DFT results

amorphous phase of In-Ga-Zn-O with 1:4:1 cation stoichiometry, O atom (bonded to 2 In and 1 Ga at 1.83 to 2.09 Å), no defects, quench #2; r²SCAN with semicore states (remark: such values missed their lab check; a learned potential made the glass); C_Q (e²qQ/h) of ¹⁷O 5.29 MHz
a-InGaZnO4, O atom (bonded to 1 Ga and 2 Zn; 3.97 Å from the defect) at an O vacancy (charge 0; the missing O was bonded to 1 In, 1 Ga and 1 Zn; nearest metals Zn at 1.6 Å, Ga at 1.9 Å, In at 1.9 Å, Ga at 2.6 Å and Ga at 3.0 Å); LAK on r²SCAN geometries (remark: such values missed their lab check; a learned potential made the glass); C_Q (e²qQ/h) of ¹⁷O 3.67 MHz
cubic Al (aluminum) [Fm-3m], tensile loading in the [221] direction, uniaxial stress state; r2SCAN; true stress at 15% elongation 7.15 GPa
H2O2 adsorbed on Si(100)-(2×1), with one F on each dimer atom, coverage 0.85 per nm², intact; r²SCAN+rVV10 (remark: at best metastable, as a reacted form is lower in r2SCAN+rVV10); minimum nonbonded O(ads)···Si(surf) distance 3.01 Å; largest change in O–O bond distance upon adsorption -0.010 Å; maximum adsorption-induced O–H bond length change 0.006 Å
reaction Ti(CH3)* → Ti* + CH3* on Al-terminated γ-TiAl(110); optB88-vdW//rev-vdW-DF2 (remark: this method puts whole depositions too far uphill); ΔE of reaction with adsorbates at infinite separation 0.66 eV
reaction Ru(PhEt)(chd)(g) + 16 O3(g) → Ru(s) + C6H6(g) + 8 CO2(g) + 6 H2(g) + 16 O2(g), PhEt: ethylbenzene, chd: 1,3-cyclohexadiene; optB88-vdW//rev-vdW-DF2 (remark: this method missed its lab check, putting depositions too far uphill); ΔE_rxn (electronic) -53.53 eV; reaction free energy at 200 °C with each gas at 1 bar -63.50 eV; reaction free energy at 300 °C with each gas at 1 bar -65.41 eV; reaction free energy at 400 °C with each gas at 1 bar -67.29 eV
amorphous SiO2 with 4.1 OH per 100 Å² of surface, bis(cyclopentadienyl)dimethylhafnium adsorbed on a full inhibitor layer of trimethoxy(propyl)silane (bound by Si(nPr)(OMe)3 + H* → SiC5H13O2* + CH4O; 2.8 per nm²), 1.45 nm² supercell; ωB97M-V//r²SCAN+rVV10 (remark: not checked against measurements; one patch of a glass that a learned potential made; the slab has a lower form); E_ads of the molecule (negative = bound) -0.70 eV
otherwise clean GaN(11-20), reaction H2O(g) + CH3* → OH* + CH4(g) (exchange with a surface group; the molecule's H atom bonds to the surface group's C atom, and the rest of the molecule stays on the surface) at a surface Ga atom, a neighbouring N bears H, 1.14 nm² cell; HSE06-D3(BJ)//r²SCAN+rVV10 (remark: its k-points omit Γ, so the gap may be too wide; the saddle covers only part of the step); theoretical thin-slab band gap with surface states for the activated complex 3.47 eV